Simulation summary

crystal	system	theory	shortest Ni-C bond to the ligand that leaves, measured in the reactant before dissociation [Å]	longest Ni-C bond length to the leaving ligand in the reactant [Å]	total Wiberg-Mayer bond order to the dissociating ligand	Bader charge of the leaving ligand in the reactant [e]	De (frozen fragment geometries) [kJ mol⁻¹]
the gas-phase reaction Ni(C2Me2)(CO)3 → Ni(CO)3 + butyne	C2Me2: 2-butyne, butyne: 2-butyne	PBE0-D3(BJ)	2.150	2.174	0.35	0.04	120